Computed values

r²SCAN+rVV10 predicts that SiHMe3 adsorbed on Ge(100)-(2×1), with one H on each dimer atom (adsorbed without dissociation, 0.78/nm²) has a net atoms-in-molecules (Bader) charge on the adsorbate of -0.02 e and a vacuum-level change caused by the adsorbate of -0.16 eV.
LAK on r²SCAN geometries gives a Zn atom (bonded to 4 O; 3.38 Å from the defect) at an O vacancy (charge +2; the missing O was bonded to 2 Ga and 1 Zn; nearest metals Ga at 2.1 Å, Zn at 2.2 Å, Ga at 2.6 Å, Zn at 3.0 Å and In at 3.2 Å) in amorphous InGaZnO4 (remark: such values missed their lab check; a learned potential made the glass) a nuclear quadrupole coupling constant C_Q of ⁶⁷Zn of 29.9 MHz.